{"compound": "polar Pca2₁ phase of ZrO2 with 3.12 cat.% Si", "system": "0 GPa, one Zr31SiO64 quasirandom supercell, spatially uniform +P to −P switching, tetragonal pathway", "method": "r2SCAN meta-GGA", "remark": "not checked against measurements", "ΔEsw (switching barrier) [meV per formula unit]": 6.2, "energy of the switched state relative to the initial state, with the dopant sites unchanged [meV per formula unit]": 0.2, "half the switched polarization along c [μC/cm²]": 45.0}
{"compound": "polar Pca2₁ phase of Hf0.5Zr0.5O2 with 6.25 cat.% Ti", "system": "Hf15Zr15Ti2O64 SQS (one configuration), (001) film strained biaxially by -1%, collective polarization reversal, o-t-o path", "method": "HSE06 on r²SCAN+rVV10 geometries", "remark": "not checked against measurements", "ΔEsw (switching barrier) [meV per formula unit]": 60.6}
{"compound": "polar orthorhombic (Pca21) Hf0.5Zr0.5O2 with Y on 6.25% of the cation sites and Ta on 6.25% of the cation sites", "system": "stress-free, one quasi-random Hf14Zr14Y2Ta2O64 cell, uniform polarization reversal with oxygen crossing the cation planes, through Pbcm", "method": "r²SCAN+rVV10", "remark": "not checked against measurements", "ΔEsw (switching barrier) [meV per formula unit]": 143.8, "energy of the switched state relative to the initial state, with the dopant sites unchanged [meV per formula unit]": 0.2, "half the switched polarization along c [μC/cm²]": 67.4}
{"compound": "polar orthorhombic (Pca21) ZrO2 with Gd on 6.25% of the cation sites, Si on 3.12% of the cation sites and compensating vacancies on 1.56% of the O sites", "system": "stress-free, one quasi-random Zr29Gd2SiO63 cell, uniform polarization reversal through the tetragonal structure", "method": "HSE06 on r²SCAN+rVV10 geometries", "remark": "not checked against measurements", "ΔEsw (switching barrier) [meV per formula unit]": 37.0}
{"compound": "polar orthorhombic (Pca21) Hf0.5Zr0.5O2 with Ca on 3.12% of the cation sites and compensating vacancies on 1.56% of the O sites", "system": "(001) film at -2% biaxial strain, one quasi-random Zr16Hf15CaO63 cell, uniform polarization reversal with oxygen crossing the cation planes, through Pbcm", "method": "DFT (PBEsol)", "remark": "not checked against measurements", "ΔEsw (switching barrier) [meV per formula unit]": 133.8, "energy of the switched state relative to the initial state, with the dopant sites unchanged [meV per formula unit]": 0.8, "half the switched polarization along c [μC/cm²]": 65.0}
{"compound": "Hf0.5Zr0.5O2:(La,F) in the polar Pca2₁ phase, 6.25% cation-site La and 3.12% anion-site F", "system": "0 GPa, one Hf15Zr15La2O62F2 quasirandom supercell, spatially uniform +P to −P switching, tetragonal pathway", "method": "r2SCAN meta-GGA", "remark": "not checked against measurements", "ΔEsw (switching barrier) [meV per formula unit]": 50.8, "energy of the switched state relative to the initial state, with the dopant sites unchanged [meV per formula unit]": 14.0, "half the switched polarization along c [μC/cm²]": 46.3}
{"compound": "polar Pca2₁ HfO2 with cation-site fractions of 12.5% Lu and 12.5% Ta", "system": "zero stress, one Hf24Lu4Ta4O64 SQS supercell, coherent switching, oxygen moving across the cation planes, Pbcm pathway", "method": "HSE06 on r²SCAN+rVV10 geometries", "remark": "not checked against measurements", "ΔEsw (switching barrier) [meV per formula unit]": 185.0}
{"compound": "polar Pca2₁ phase of HfO2 with 18.8 cat.% Ti", "system": "σ = 0, one Hf26Ti6O64 SQS supercell, coherent polarization reversal with polar/spacer layer exchange", "method": "r²SCAN+rVV10", "remark": "not checked against measurements", "ΔEsw (switching barrier) [meV per formula unit]": 35.8, "energy of the switched state relative to the initial state, with the dopant sites unchanged [meV per formula unit]": -6.1, "half the switched polarization along c [μC/cm²]": 49.1}
{"compound": "polar Pca2₁ phase of ZrO2 with 6.25 cat.% Ce", "system": "(111) thin film, in-plane biaxial strain +2%, one Zr30Ce2O64 quasirandom supercell, homogeneous ferroelectric switching along the Pbcm path in which O²⁻ penetrates the cation planes", "method": "HSE06 on r²SCAN+rVV10 geometries", "remark": "not checked against measurements", "ΔEsw (switching barrier) [meV per formula unit]": 178.1}
{"compound": "polar orthorhombic (Pca21) HfO2", "system": "(111) film at 0% biaxial strain, uniform polarization reversal through the tetragonal structure", "method": "HSE06 on r²SCAN+rVV10 geometries", "remark": "not checked against measurements", "ΔEsw (switching barrier) [meV per formula unit]": 81.0}
{"compound": "polar orthorhombic (Pca21) Hf0.5Zr0.5O2 with Ce on 12.5% of the cation sites", "system": "stress-free, one quasi-random Hf14Zr14Ce4O64 cell, uniform polarization reversal with oxygen crossing the cation planes, through Pbcm", "method": "r²SCAN+rVV10", "remark": "not checked against measurements", "ΔEsw (switching barrier) [meV per formula unit]": 144.7, "energy of the switched state relative to the initial state, with the dopant sites unchanged [meV per formula unit]": 0.1, "half the switched polarization along c [μC/cm²]": 70.7}
{"compound": "B-doped wurtzite AlN with B on 16.7% of cation sites", "system": "zero external stress, single Al40B8N48 SQS cell, lowest-lying free (unconstrained) switching path found, 48-f.u. cell", "method": "DFT-LDA", "remark": "not checked against measurements", "ΔEsw (switching barrier) [meV per formula unit]": 82.9}